Computed values

AcYTl₂S₄ (P2/m) by r2SCAN+rVV10 => average QTAIM charge of Tl 0.60 e, average QTAIM charge of Y 2.03 e, average QTAIM charge of Ac 2.04 e, average QTAIM charge of S -1.32 e
PtK₄P₂S₈ (P1̄) by r2SCAN+rVV10 => average QTAIM charge of K 0.83 e, average QTAIM charge of Pt 0.22 e, average QTAIM charge of P 1.58 e, average QTAIM charge of S -0.84 e
Rh₅LaSbP₂ (P4/mmm) by r²SCAN => average QTAIM charge of La 1.60 e, average QTAIM charge of Rh -0.40 e, average QTAIM charge of Sb 0.63 e, average QTAIM charge of P -0.11 e
CuPtPd₃ (P2₁/m) by r²SCAN => average QTAIM charge of Pd -0.03 e, average QTAIM charge of Pt -0.23 e, average QTAIM charge of Cu 0.33 e
ZnBaGe (P6₃/mmc) by r²SCAN => average QTAIM charge of Ba 1.27 e, average QTAIM charge of Zn -0.10 e, average QTAIM charge of Ge -1.17 e
CuTlCsCl₄ (P2₁/m) by r2SCAN+U+rVV10 => average QTAIM charge of Cs 0.88 e, average QTAIM charge of Tl 0.75 e, average QTAIM charge of Cu 0.96 e, average QTAIM charge of Cl -0.65 e
BaTe₂O₆ (Cmcm) by r²SCAN => average QTAIM charge of Ba 1.70 e, average QTAIM charge of Te 2.90 e, average QTAIM charge of O -1.25 e
In₆Mg₅Y (Immm) by r²SCAN => average QTAIM charge of Y 1.39 e, average QTAIM charge of Mg 1.40 e, average QTAIM charge of In -1.40 e
Ga₇Mg₁₂Ba₂ (P3̄) by r²SCAN => average QTAIM charge of Ba 1.15 e, average QTAIM charge of Mg 1.39 e, average QTAIM charge of Ga -2.72 e
Ba3Ag4Au4 (Immm) by r²SCAN => average QTAIM charge of Ba 1.35 e, average QTAIM charge of Ag -0.21 e, average QTAIM charge of Au -0.80 e
AgSCl₅ (Imma) by r2SCAN+rVV10 => average QTAIM charge of Ag 0.67 e, average QTAIM charge of S 0.81 e, average QTAIM charge of Cl -0.30 e
FeNb4Se8 (P63/mmc) by r²SCAN => average QTAIM charge of Fe 0.98 e, average QTAIM charge of Nb 1.43 e, average QTAIM charge of Se -0.84 e
SnCuNiSc (F4̄3m) by r²SCAN => average QTAIM charge of Sc 1.49 e, average QTAIM charge of Ni -0.77 e, average QTAIM charge of Cu -0.45 e, average QTAIM charge of Sn -0.26 e
Pt₃CdO₆ (Cmmm) by r²SCAN => average QTAIM charge of Cd 1.34 e, average QTAIM charge of Pt 1.40 e, average QTAIM charge of O -0.93 e
KEuSe₂O₈ (P1̄) by r²SCAN => average QTAIM charge of K 0.90 e, average QTAIM charge of Eu 2.25 e, average QTAIM charge of Se 3.00 e, average QTAIM charge of O -1.14 e
Fe₈VHf₃ (R3m) by r²SCAN => average QTAIM charge of Hf 1.35 e, average QTAIM charge of V 0.76 e, average QTAIM charge of Fe -0.60 e
RbCaN₃H₆ (C2/c) by r²SCAN => average QTAIM charge of Rb 0.84 e, average QTAIM charge of Ca 1.58 e, average QTAIM charge of N -1.37 e, average QTAIM charge of H 0.28 e
Ca8Sb5As (I-4) by r2SCAN+rVV10 => average QTAIM charge of Ca 1.38 e, average QTAIM charge of Sb -1.82 e, average QTAIM charge of As -1.98 e
Ga₃Pt₄ZrLa₂ (P4̄m2) by r²SCAN => average QTAIM charge of La 1.62 e, average QTAIM charge of Zr 1.55 e, average QTAIM charge of Pt -1.41 e, average QTAIM charge of Ga 0.28 e
Bi₅In₂Ca (I4/mmm) by r2SCAN+rVV10 => average QTAIM charge of Ca 1.36 e, average QTAIM charge of In 0.16 e, average QTAIM charge of Bi -0.34 e
K2TlYCl6 (P21/c) by r2SCAN+rVV10 => average QTAIM charge of K 0.87 e, average QTAIM charge of Tl 0.75 e, average QTAIM charge of Y 2.18 e, average QTAIM charge of Cl -0.78 e
Rh₃Sc₄ (R3̄m) by r²SCAN => average QTAIM charge of Sc 1.49 e, average QTAIM charge of Rh -1.99 e
AgRhMg₄La₂ (Amm2) by r²SCAN => average QTAIM charge of La 1.13 e, average QTAIM charge of Mg 0.94 e, average QTAIM charge of Rh -3.36 e, average QTAIM charge of Ag -2.64 e
Al₈Mn₄Sc (I4/mmm) by r²SCAN => average QTAIM charge of Sc 1.52 e, average QTAIM charge of Mn -1.46 e, average QTAIM charge of Al 0.54 e
Cr₁₂Ga₂Zn₃Se₂₄ (I4̄m2) by r²SCAN => average QTAIM charge of Zn 0.84 e, average QTAIM charge of Ga 1.10 e, average QTAIM charge of Cr 1.27 e, average QTAIM charge of Se -0.83 e
Sn₄Cu₂EuSr (Amm2) by r²SCAN => average QTAIM charge of Sr 1.38 e, average QTAIM charge of Eu 1.33 e, average QTAIM charge of Cu -0.43 e, average QTAIM charge of Sn -0.46 e
Co₂ZrGe₂ (I4/mmm) by r²SCAN => average QTAIM charge of Zr 1.66 e, average QTAIM charge of Co -0.29 e, average QTAIM charge of Ge -0.54 e
HfNa₂Cl₆ (R3̄) by r2SCAN+rVV10 => average QTAIM charge of Na 0.88 e, average QTAIM charge of Hf 2.51 e, average QTAIM charge of Cl -0.71 e
Ti₅LaSr₄O₁₅ (C2/m) by r2SCAN+U => average QTAIM charge of Sr 1.63 e, average QTAIM charge of La 2.17 e, average QTAIM charge of Ti 2.32 e, average QTAIM charge of O -1.35 e
MoCo₂Si (P4/mmm) by r²SCAN => average QTAIM charge of Co -0.54 e, average QTAIM charge of Mo 0.49 e, average QTAIM charge of Si 0.59 e
HfPdPt (P-3m1) by r²SCAN => average QTAIM charge of Hf 1.92 e, average QTAIM charge of Pd -0.50 e, average QTAIM charge of Pt -1.42 e
TcZr₃ (Immm) by r²SCAN => average QTAIM charge of Zr 0.71 e, average QTAIM charge of Tc -2.13 e